Within LAK on r2SCAN geometries, anatase TiO2 (I41/amd) doped with Cl on 0.781% of the O sites (4.6×10²⁰ cm⁻³) (q = 0 dopants in a periodic supercell, undoped-host r2SCAN lattice parameters, site symmetry Cs, scalar-relativistic) (remark: not checked against measurements; another form is close in energy, and other methods may prefer it) is found to have a folding-corrected band slope dE/dk at the Fermi surface relative to the undoped band's of 0.96, a Fermi-surface spectral weight of the unfolded band of 96 %, a relative Cl weight in the band's Fermi-surface states of 0.1 % and a fraction of the band on the replaced host atom prior to doping, at the Fermi surface of 0.0 %.